Computed values

crystal & symmetry & case & method & remark & result \\
\hline
Fe3PtB2 & Fmm2 & - & GGA-PBEsol & without LO-TO splitting & maximum zone-center phonon frequency (no LO-TO splitting) 531 cm^-1 \\
TlIn$_{3}$F$_{4}$ & #107 & - & r2SCAN+rVV10 & - & E$_{form}$ -1.84 eV/atom \\
Ni$_{4}$MnCu$_{3}$ & #42 & - & GGA-PBEsol & - & compression modulus 191 GPa \\
Co$_{2}$RhNi$_{3}$Mg$_{6}$ & #71 & +2% biaxial strain in the (001) plane & HSE & - & DOS within ~0.4 eV of E$_{F}$ 0.366 states/eV per atom; elastic strain energy 6.390 meV atom⁻¹; average in-plane stress (σ$_{xx}$ + σ$_{yy}$)/2 (tensile > 0) 3.826 GPa \\